According to r²SCAN+rVV10, Rb4HgP2S8 [P-1, No. 2] has a closest P–S contact distance of 2.02 Å, a closest Hg–S contact distance of 2.36 Å and a closest Rb–S contact distance of 3.28 Å.
At the r2SCAN meta-GGA level, LiEu2H4 [I4/mmm, No. 139] shows a magnetic moment of 2.14 μB/atom.
According to r2SCAN meta-GGA, Nb3VB7 [Cmcm, No. 63] has a heat of formation of -0.76 eV per atom.
According to r2SCAN meta-GGA, USc2NbC4 [P2/m, No. 10] has a computed E_gap with SO coupling of 0.00 eV.
At the r²SCAN+U level, Ni2FeO2(BO3) [Pbam, No. 55] shows a Fe-site Vzz of 5.43 ×10²¹ V/m², a Fe quadrupolar asymmetry parameter ηQ of 0.77, a B-site Vzz of 2.71 ×10²¹ V/m², a B quadrupolar asymmetry parameter ηQ of 0.08, an abs(CQ) for B of 2.66 MHz and a highest-frequency B NQR line of 1.33 MHz.
At the r2SCAN meta-GGA level, Sc5Rh6In [Immm, No. 71] shows an In-site Vzz of 0.20 ×10²¹ V/m², an In quadrupolar asymmetry parameter ηQ of 0.08, an abs(CQ) for In of 3.72 MHz and a highest-frequency In NQR line of 0.619 MHz.
At the r²SCAN+rVV10 level, InSnBi2 [P4/mmm, No. 123] shows a ρλ along the worst axis of 9.01 ×10⁻¹⁶ Ω m².
At the r²SCAN+rVV10 level, Rb4NaCuO2Se [P4/mmm] shows a heat of formation of -1.18 eV per atom.